formula	symmetry	system	method	remark	result
6H-perovskite Ba3LaRu2O9	-	Re_{Ru}, substitution level 1/4	DFT (PBEsol)	-	DOS within ~0.4 eV of E_F 0.401 states/eV per atom; spin polarisation in the vicinity of the Fermi level -45.30 %; total magnetization of the cell 3 μB; largest local magnetic moment (spin contribution) 0.749 μB
L12 CrPt3	Pm-3m	Cd_{Pt}, substitution level 1/24	r2SCAN meta-GGA	-	DOS within ~0.4 eV of E_F 1.037 states/eV per atom; spin polarisation in the vicinity of the Fermi level 52.41 %; total magnetization of the cell 23.66 μB; largest local magnetic moment (spin contribution) 3.193 μB
LuB2C2	P4/mbm	N substituting for C, 12.5% N	r2SCAN meta-GGA	-	cell parameter a 5.281 Å; length of lattice vector c 3.465 Å; average of the 3 shortest interatomic distances from the doping site 1.529 Å; ΔV_atom/V_atom -0.640 %
VAgBeO₄	I-4, No. 82	neutral Be-on-Ag antisite, simulation box of 35 atoms	r²SCAN+D3(BJ)-ATM	-	total magnetization of the cell 1 μB; largest local magnetic moment (spin contribution) 0.213 μB
FeGe2 (iron digermanide)	I4/mcm	Ni_{Fe}, substitution level 1/8	r2SCAN meta-GGA	-	cell parameter a 5.882 Å; length of lattice vector c 4.931 Å; average of the 10 shortest interatomic distances from the doping site 2.543 Å; ΔV_atom/V_atom -0.949 %
SnGeSe2	Cm	neutral Se interstitial, 48-atom cell, from the pure elements	DFT-LDA	doubtful: it includes the strain energy of another functional's geometry	ΔE_f 1.59 eV
Ta4Ir	I4/m	Co substituting for Ir, 1 in 5	DFT (PBEsol)	-	DOS within ~0.4 eV of E_F 0.710 states/eV per atom
K2Pd3Te4	Fmmm	(001) surface, thickness t = 13.5 Å	HSE06 hybrid DFT	-	calculated direct band gap 1.267 eV